Calculated properties

At the DFT (r2SCAN) level, the edge-type threading dislocation in aluminium nitride (P6_3mc, No. 186) (Burgers vector 1/3⟨11-20⟩, line along [0001], glide plane (1-100), core structure: 4 ring, dipole array with cores 18 Å apart) (remark: not checked against measurements; microscopy shows another core structure) shows a minimum Al-N bond length in the core of 1.82 Å and a d_max(Al–N) at the core of 2.23 Å.
According to DFT (r2SCAN), a Ga atom (bonded to 4 O; 3.69 Å from the defect) at an O vacancy (charge 0; the missing O was bonded to 1 In, 1 Ga and 1 Zn; nearest metals Ga at 1.5 Å, Zn at 1.7 Å, In at 2.1 Å, Ga at 2.8 Å and Ga at 3.3 Å) in a-InGaZnO4 (low density, 5.53 g/cc) (remark: not checked against measurements; a learned potential made the glass; with the core hole its sign may differ) has an initial-state Ga 1s binding energy relative to the average for gallium in the defect-free film of 0.25 eV and a Ga 1s BE shift (initial state only, same atom, defective minus pristine) of -0.09 eV.
At the HSE06 on r²SCAN geometries level, an In atom (neighbours O at 2.01, 2.07, 2.07 and 2.25 Å; nearest metal Zn at 3.16 Å; 2.31 Å from the defect) at an O vacancy (charge +1; the missing O was bonded to 1 In, 1 Ga and 1 Zn; nearest metals Ga at 1.6 Å, In at 2.3 Å, Zn at 2.6 Å, Ga at 3.4 Å and Zn at 3.5 Å) in a-In–Ga–Zn–O with cation ratio In:Ga:Zn = 2:1:1 (remark: not checked against measurements; a learned potential made the glass; this method's Ga and In couplings were 30 to 70% too small in two measured radicals; the isotropic part lacks core polarization; this form is never the stable one in HSE06) shows an isotropic hyperfine constant A_iso of ¹¹⁵In of 254 MHz, a ¹¹⁵In hyperfine coupling tensor principal component (smallest in magnitude) of 220 MHz, a principal hyperfine parameter A_ii of ¹¹⁵In (second largest in magnitude) of 223 MHz and an A_max(¹¹⁵In) (hyperfine principal value of largest magnitude) of 318 MHz.
According to optB88-vdW//rev-vdW-DF2, C2H6 adsorbed on the Al/Rh-terminated RhAl(110) surface (remark: the same calculation in rev-vdW-DF2 missed its lab check on binding energies) has an adsorption Gibbs free energy ΔG_ads(T, p) at T = 200 °C and p = 10 Pa, harmonic approximation of 0.67 eV, an adsorption Gibbs free energy ΔG_ads(T, p) at T = 300 °C and p = 10 Pa, harmonic approximation of 0.87 eV and an adsorption Gibbs free energy ΔG_ads(T, p) at T = 400 °C and p = 10 Pa, harmonic approximation of 1.06 eV.